{"compound": "interstitial H near the interface of SiO2 on 4H-SiC(1-100)", "system": "2.9 Å into the 4H-SiC from interface 1, bonded to 1 C + 1 Si at charge +1, bonded to 3 Si at charge -1", "method": "DFT-r2SCAN", "remark": "one site in one model; its depth differs with its charge; the same calculation in HSE06 missed its lab check", "thermodynamic transition level ε(+1/-1) relative to the 4H-SiC valence band maximum [eV]": 1.53}